Calculated properties

HSE06 predicts that the point defect Cu_Al in corundum (alumina) (charge -1, spin 1/2, about C1 symmetry, nucleus: Cu with 6 O at 1.92 to 2.16 Å, part of the defect and with the most spin) (remark: transition-metal guests' couplings missed their lab check; much of the isotropic part may be the PAW potential's error; the orbital term is left out, and may be large) has a principal ⁶³Cu hyperfine value (smallest in size) of 365 MHz, a principal ⁶³Cu hyperfine value (middle in size) of -489 MHz, a principal ⁶³Cu hyperfine value (largest in size) of -601 MHz and a core-polarization part of the isotropic ⁶³Cu hyperfine coupling of -243 MHz.

PBEsol predicts that Pca2_1 HfO2:(Al,Sc) with 3.12% Al and 3.12% Sc on the cation sublattice and 1.56% charge-compensating V_O on the O sublattice (σ = 0, Hf30AlScO63 SQS (one configuration), homogeneous P reversal through Pbcm, O anions traversing the metal planes) (remark: the same calculation in r2SCAN+rVV10 missed its lab check; real films switch at far lower fields) has an intrinsic coercive field from the path's steepest slope (forward) of 19.4 MV/cm and an intrinsic coercive field from the path's steepest slope (backward) of 15.3 MV/cm.

r2SCAN gives Ca and Zr co-doped wurtzite AlN (16.7% and 16.7% of cation sites, respectively) ((0001) film, -1% biaxial strain, one Al32Ca8Zr8N48 SQS) (remark: the same calculation in r2SCAN+rVV10 missed its lab check) an optical permittivity perpendicular to c of 5.08 and an optical permittivity along c of 5.23.

DD-RSH-CAM gives Si on N's site in BN (space group F-43m) (remark: this method missed its lab check) a transition level above valence band (0/-1) of 3.27 eV and a transition level below conduction band (0/-1) of 3.28 eV.

r2SCAN predicts that H_i–Li_Zn in InGaZnO4 (IGZO) (space group P2/m, monoclinic) (Ga and Zn ordered in rows, charge 0, C1 symmetry, atom: the defect's Li, with 1 H and 5 O as neighbours) has a single-atom (Einstein) wavenumber (stiffest axis, with all other atoms held) of 530 cm-1, a single-atom (Einstein) wavenumber (middle axis, with all other atoms held) of 482 cm-1 and a single-atom (Einstein) wavenumber (softest axis, with all other atoms held) of 265 cm-1.

ωB97M(2)//PBE0-D3(BJ) gives the gas-phase reaction AlHMe2 + NH3 → AlHMe(NH2) + CH4 (remark: not checked against measurements; the barrier from the reactants' complex may be much higher) an activation enthalpy at 298 K (one step, from separated reactants) of 21.0 kJ/mol.

r2SCAN gives nitrogen diffusion along the (10-11)[1-210] symmetric tilt grain boundary in hexagonal close-packed ruthenium (remark: this method missed its lab check) an activation energy including any defect formation (along [1-210]) of 0.89 eV, an activation energy including any defect formation (along [10-1-2]) of 1.68 eV, an activation energy in the easiest direction minus the bulk's of -0.11 eV and an activation energy in the easiest direction minus the bulk's, plus the segregation energy of -0.80 eV.

PBEsol predicts that the band of the Si-Si stretch of SiH3 bonded to Si (mixed with the motion of the slab's own bonds; Si-Si stretch of SiH2 bonded to two Si; one mode per cell) at the reacting site before the step Si2H5* → SiH* + SiH4(g) (at two bonded surface atoms (Si-Si2H5 and Si-H)) on otherwise H-covered Si(110) (1.3 nm² cell) (remark: not checked against measurements; less sure, as it couples to atoms that were held) has an infrared intensity (per cell, field normal to the surface) of 0.4 km/mol.

rev-vdW-DF2 predicts that CCHC adsorbed on the Ir (111) facet (remark: this method missed its lab check) has a formation energy (against CH4(g) and H2(g)) of 3.79 eV.

r2SCAN+rVV10 predicts that the reaction OH* + Hacac → acac* + H2O (Hacac = acetylacetone (enol)) on amorphous SiO2 with 4.1 OH/nm² (simulation cell cross-section 1.45 nm²) (remark: one patch of a glass that a learned potential made; the slab has a lower form) has a Bader charge of the reacting Si atom at the transition state of 3.35 e and a Bader charge of the reacting H atom at the transition state of 0.68 e.

r2SCAN gives an O atom (bonded to 2 In and 1 Zn; 3.27 Å from the defect) at interstitial H (charge -1; as a hydroxyl; nearest metals Zn at 2.2 Å, In at 2.4 Å, Zn at 2.5 Å, In at 2.6 Å and Zn at 2.6 Å) in amorphous indium zinc oxide with an atomic In:Zn ratio of 1:3 (remark: such values missed their lab check; a learned potential made the glass; it may ionize in a larger cell; metals trap two of the electrons, and in HSE06 such forms are almost never as stable as charge +1; includes a lasting rearrangement of the glass) a quadrupole coupling C_Q of ¹⁷O of 5.24 MHz and a field-gradient asymmetry η of 0.09.

PBEsol ΔSCF on HSE06 geometries predicts that an O atom (bonded to 1 H at 1.00 Å and 3 Hf at 2.14 to 2.34 Å; bonded to the added H; 4.2 Å into the amorphous HfO2 from the interface) at interstitial H (charge +1; 4.7 Å into the amorphous HfO2 from the interface) in a stack of amorphous HfO2 on amorphous Al2O3 (remark: atoms' shifts narrowly missed their lab check; one small model of the interface) has a core-level O 1s binding-energy shift (relative to the same atom without the defect) of 1.73 eV, an initial-state part of the O 1s shift (relative to the same atom without the defect) of 1.21 eV and a final-state (screening) part of the O 1s shift (relative to the same atom without the defect) of 0.52 eV.

CCSD(T)//ωB97X-D3(BJ) gives gaseous MoH4 (name: molybdenum tetrahydride) (remark: not checked against measurements) a vertical ionization energy of 9.36 eV, an adiabatic ionization energy (the cation is rearranged) of 7.90 eV, a vertical electron affinity of 0.66 eV, an adiabatic electron affinity of 1.30 eV and an anion vertical detachment energy of 1.71 eV.

PBE0-D3(BJ) predicts that the gas-phase reaction Cd(NEtMe)2 → Cd(NHMe)(NEtMe) + C2H4 has a magnitude of the transition state's imaginary frequency of 1285 cm-1, a C-H distance in the transition state (breaking bond) of 1.642 Å, a N-C distance in the transition state (breaking bond) of 1.542 Å and a N-H distance in the transition state (forming bond) of 1.175 Å.

PBE0-D3(BJ) on r2SCAN+rVV10 geometries gives one Cl2 molecule in hydrogenated a-SiCN containing 39 atom % H (Si36N22C28H54 supercell) (most favorable site in one cell, center to nearest glass atom 1.72 Å before insertion, shortest contact after insertion 2.32 Å for Cl–N) (remark: not checked against measurements; the glass is a bond-switching model; for the intact gas, which may also react with the glass) a solution energy (from the free gas, negative if bound) of -0.30 eV.

binary-encounter-Bethe (BEB) theory on Hartree-Fock orbitals with an ωB97M-V threshold gives gaseous SeH(NHMe) (name: hydrido(methylamido)selenium) (remark: not checked against measurements) a total electron-impact ionization cross section at 70 eV of 9.58 Å², a total electron-impact ionization cross section at 100 eV of 9.16 Å², a total electron-impact ionization cross section at 200 eV of 7.09 Å², a total electron-impact ionization cross section at 500 eV of 4.07 Å² and a total electron-impact ionization cross section at 1000 eV of 2.45 Å².

DD-r2SCAN gives Ti_Hf–N_O in baddeleyite-type hafnium oxide (most stable geometry for each charge state) (remark: its two charges lie on unlike sites or axes; not checked against measurements) a transition level above valence band (+2/-1) of 2.33 eV, a pressure coefficient of the transition level's height above the valence band (+2/-1) of 3 meV/GPa and a pressure coefficient of the transition level's depth below the conduction band (+2/-1) of 5 meV/GPa.

rev-vdW-DF2//r2SCAN+rVV10 gives the reaction Cl(g) → Cl(surface) on TaN(100) slab (cubic polymorph), initially bare, with Cl surface coverage of 15.6 atoms per square nanometre (0.77 nm^2 surface supercell) (remark: not checked against measurements; a rebuilt layer, which a real surface needn't reach; r2SCAN+rVV10's magnetism here may be an artefact; the slab may be too thin; the starting surface has a lower form) a mean reaction energy (from zero up to this coverage) of -3.57 eV.

DD-PBE0 + transition-state theory with r2SCAN prefactors predicts that an O vacancy in amorphous In-Ga-Zn oxide (In:Ga:Zn = 5:1:6) (162-atom sample no. 4) (remark: a learned potential made the glass; not checked against measurements) has a log10 of the defect's diffusivity in cm²/s (at 100 °C, Fermi level at the conduction band minimum, with trapping at charge 0) of -19.2, a log10 of the defect's diffusivity in cm²/s (at 200 °C, Fermi level at the conduction band minimum, with trapping at charge 0) of -15.5, a log10 of the defect's diffusivity in cm²/s (at 300 °C, Fermi level at the conduction band minimum, with trapping at charge 0) of -13.0 and a log10 of the defect's diffusivity in cm²/s (at 400 °C, Fermi level at the conduction band minimum, with trapping at charge 0) of -11.3.

transition-state theory on HSE06-D3(BJ)//r2SCAN+rVV10 predicts that the reaction Ru(EtCp)2 → C14H17Ru* + H* (by C-H scission, and then H2O leaves to the gas; Ru(EtCp)2 = bis(ethylcyclopentadienyl)ruthenium) at a full inhibitor layer of acetic acid (bound by AcOH + OH* → C2H3O2* + H2O; 5.6 per nm²), less one molecule per cell, on Cu2O(100) with 5.6 bridging OH/nm² (model of native copper oxide) (1.43 nm² supercell, gas pressure 10 Pa) (remark: not checked against measurements; with estimated vibrations) has a log10 of the net rate per site in s⁻¹, ignoring competing reactions (150 °C) of -17.6, a log10 of the net rate per site in s⁻¹, ignoring competing reactions (250 °C) of -14.5 and a log10 of the net rate per site in s⁻¹, ignoring competing reactions (350 °C) of -12.4.

ωB97M-V//ωB97X-D3(BJ) predicts that the gas-phase dissociative electron attachment e⁻ + SiCl2(NH3) → SiCl(NH3)⁻ (as loosely held pieces) + Cl (remark: not checked against measurements) has a thermochemical threshold energy at 0 K of 4.06 eV.

HSE06 gives the point defect Au_Zn in ZnO (zinc oxide) (charge +2, spin 1/2, about Cs symmetry, nucleus: O with 4 Zn at 1.94 to 1.98 Å, 3.09 Å from the atom with the most spin, mean of 2 alike) a net p spin on the atom (in its PAW sphere) of 0.026 electrons.

optB88-vdW//rev-vdW-DF2 gives Ni(CO)4 on Al/Ni-terminated NiAl(110) in the presence of preadsorbed CH3 (3.2 × 10¹⁴ cm⁻²) (cell cross-section 0.94 nm^2) (remark: the same calculation in rev-vdW-DF2 missed its lab check on clean surfaces; it may split as it lands) an adsorption energy (negative if bound) of -1.80 eV.

PBEsol ΔSCF on r2SCAN geometries gives a Ti atom (bonded to 6 N at 2.10 to 2.14 Å; 4.2 Å into the electrode from the electrode's outer plane) in a stack of amorphous SiO2 sandwiched between TiN(001) electrodes with 1.7 additional O atoms/nm² (remark: atoms' shifts narrowly missed their lab check; one small model of the interface) a core-level Ti 2p3/2 binding energy (from the Fermi level, calibrated to one measured line) of 455.54 eV, a core-level Ti 2p binding-energy shift (relative to the mean line inside the electrode) of 0.00 eV, an initial-state part of the Ti 2p shift (relative to the mean line inside the electrode) of 0.00 eV and a final-state (screening) part of the Ti 2p shift (relative to the mean line inside the electrode) of 0.00 eV.